Calculations on orthorhombic Hf2MgO5 (space group Cmcm) (-1% biaxial strain in the (010) plane) with DFT (PBE) yield a calculated energy gap of 4.96 eV. Calculations on rhombohedral LaO6Y3 (space group R3) (-1.2% biaxial strain in the (0001) plane) with DFT (PBE) yield an effective mass of electrons of 0.56 m_0. Calculations on Rb2PtS2 (space group Immm) (-1.2% uniaxial strain along [100]) with DFT (PBE) yield a strain energy of 1.333 meV per atom and a uniaxial tensile stress (negative in compression) of -1.273 GPa. Calculations on cubic HfO6PbSrTi (space group F-43m) with DFT (PBEsol) yield a heat of formation of -2.87 eV per atom. Calculations on tetragonal CHf3N3Ti (space group P4mm) (-1% biaxial strain in the (110) plane) with MACE-MPA-0 (machine-learned potential) yield an atomic volume of 11.2 A^3/atom. Calculations on monoclinic HLaO2 (space group P21/m) (-3% biaxial strain in the (001) plane) with r2SCAN meta-GGA yield a calculated energy gap of 4.49 eV. With DFT (PBEsol), we obtain for orthorhombic HfNbO8Ti2 (space group Imm2) an average DOS within approximately ±0.4 eV of the Fermi level of 0.471 states/eV per atom, a spin polarisation of the electronic states near the Fermi level of 19.76 % and a largest atomic spin magnetic moment of 0.216 μB. With DFT-LDA, we obtain for cubic Cl6CsPbRb (space group F-43m) a lowest zone-centre optic mode frequency (negative when imaginary) of 41.86 cm⁻¹.